{"formula": "bare NiSi(010), in the setting Pnma, whose b is the shortest axis versus amorphous SiO2 with 4.1 OH per nm²", "case": "initial uptake of HfCl4 after the inhibitor aniline (100 Pa; a full layer wherever it stays), partial pressure of the precursor: 10 Pa", "xc": "transition-state theory on r²SCAN+rVV10 (no better than guessing on published processes)", "remark": "this method missed its lab check on sticking probabilities; first steps on ideal surfaces, not a film's selectivity; one patch of a glass that a learned potential made; the limits are for a further step that takes 1 s or no time; the slab has a lower form; this approach missed its lab check on selectivity; uptake on NiSi(010) is rough", "lower limit of log10 of the uptake rate on NiSi(010) over that on SiO2 (150 °C)": -16.3, "upper limit of log10 of the uptake rate on NiSi(010) over that on SiO2 (150 °C)": 0.0}